At the r²SCAN+rVV10 level, substitutional lead on the bismuth site in Mg4Ag5Bi in P4/mmm (substituted fraction x = 1/4) (remark: doubtful) shows a density of states within about 0.4 eV of the Fermi level of 0.258 states/eV per atom.

At the GGA-PBEsol level, BeCd4Se5 in I-4 shows an energy of formation of -0.59 eV per atom.

According to HSE, Si3Ge2Sn in Cm has an energy of formation of 0.07 eV per atom.

At the BLYP level, HfIrCoIn in Imm2 shows a density of states within about 0.4 eV of the Fermi level of 0.457 states/eV per atom, a spin polarisation near the Fermi level of 27.62 % and a largest spin moment on one atom of 0.980 μB.

According to HSE12, the (110) facet of Nb4Mo3Cr in P4/mmm (d_slab = 9.0 Å) (remark: doubtful: it includes the strain energy of another functional's geometry) has a surface energy of 2.88 J/m².

At the LDA level, the (100) surface of SnHgS2 in P-1 (7.5 Å film) (remark: doubtful: this method may have relaxed the cell to another structure than the given one) shows an ionization potential of 5.36 eV.

According to r²SCAN+SOC, substitutional mercury on the zinc site in AuCu4Zn4 in I4/mmm (substituted fraction x = 1/12) has a density of states within about 0.4 eV of the Fermi level of 0.280 states/eV per atom.

According to GGA-PBEsol, CsBeBr3 in Cmc2_1 has a static permittivity of 5.9.

At the SCAN+rVV10 level, a neutral missing selenium atom (site 4 of 4) in pseudo-hollandite TlCr5Se8 (28-atom simulation cell, with respect to the elemental phases) (remark: doubtful: it includes the strain energy of another functional's geometry) shows a defect formation energy of 2.63 eV.

At the r²SCAN level, Ge substituting for Si in LaV2Si2C in P4/mmm (1 in 8) shows a lattice constant a of 4.076 Å, a lattice constant c of 5.605 Å, a mean distance from the doped site to its 5 nearest neighbours of 2.585 Å and a change in volume per atom of 0.474 %.

At the PET-OMat-S (machine-learned potential) level, FePt2 in P-62m shows an energy of formation of -0.20 eV per atom.

According to HISS, the (10-10) facet of Zr3PdAu2Zn3 in P-62m (d_slab = 19.3 Å) has a calculated band gap of 0.00 eV.

At the HSE level, La3PdSn3Ge2 in P31m shows a density of states within about 0.4 eV of the Fermi level of 0.476 states/eV per atom.

At the r²SCAN level, the (110) surface of Sc3In2Te6 in C2/m (11.9 Å film) shows a mean distance to the nearest neighbour of 2.880 Å, a distance between the film's outermost nuclei of 11.25 Å and a shortest distance between two atoms of 2.776 Å.

According to GGA-PBEsol, the (0001) surface of TiTa6Nb2 in P-3m1 (17.0 Å film) has a work function of 3.94 eV.

According to GGA-PBEsol, a (001) slab of Ir2RhAl8 (film thickness ~11 Å, plane indexed on the ordered lattice, Ti replacing the outermost Al atoms) has a density of states within about 0.2 eV of the Fermi level of 0.779 states/eV per atom, a spin polarisation near the Fermi level of 19.74 % and a largest spin moment on one atom of 0.585 μB.